Calculations on Hg2AsBr (P3m1) with DFT-PBEsol yield a lowest q = 0 optical phonon frequency ν_opt (minus sign if imaginary) of 17.21 cm^-1.
Calculations on T′-phase CuEu₂O₄ with PW91 yield a D(E) averaged from about 0.2 eV below to about 0.2 eV above E_F of 1.026 states/eV per atom, a spin polarization P close to the Fermi level of 91.16 % and a largest on-site spin moment of 6.081 μB.
Calculations on tetragonal ordered Sn₀.₁Si₀.₄Ge₀.₅ (I4̄, #82) (under uniaxial strain of +1.6% in the [001] direction, other dimensions fixed) with DFT (LDA) yield a hole effective mass (harmonic mean over directions) of 0.137 m_0, an E_strained − E_unstrained of 2.333 meV per atom and a uniaxial stress σ (positive in tension) of 2.139 GPa.
Calculations on rhombohedral SnPbCTe (R3m, #160) with revTPSS yield a Fermi velocity averaged over the Fermi surface of 3.211 10⁵ m/s.